Computed values

r²SCAN+rVV10 predicts that fluorinated wurtzite ZnO(0001), with 5.6 bridging F per nm², after adsorbing 0.9 HF per nm² (1.08 nm² cell) (remark: a rebuilt layer, which a real surface needn't reach; from a provisional projection; the polar slab has an unscreened field) has a mean ICOHP of the intact back bonds to F, O before the modification (surface Zn bonded to 1 F of the added atoms) of -1.65 eV and a mean ICOHP of the intact back bonds to F, O after the modification (surface Zn bonded to 1 F of the added atoms) of -1.57 eV.
r²SCAN+rVV10 predicts that the reconstructed fluorinated rutile TiO2(110) surface with terminal and bridging F, after adsorption of 0.9 HF/nm² (1.15 nm² surface cell) (remark: from a provisional projection; sensitive to the slab's thickness) has a mean ICOHP of the intact back bonds to F, O before the modification (surface Ti bonded to 1 F of the added atoms) of -4.86 eV and a mean ICOHP of the intact back bonds to F, O after the modification (surface Ti bonded to 1 F of the added atoms) of -3.80 eV.
r²SCAN+rVV10 gives a rearranged model of F-containing a-HfO2 with HF adsorbed at an areal density of 0.8 nm⁻² (1.20 nm² surface cell) (remark: from a provisional projection; one patch of a glass that a learned potential made) a mean ICOHP of the intact back bonds to F, O before the modification (surface Hf bonded to 1 F of the added atoms) of -5.14 eV and a mean ICOHP of the intact back bonds to F, O after the modification (surface Hf bonded to 1 F of the added atoms) of -4.42 eV.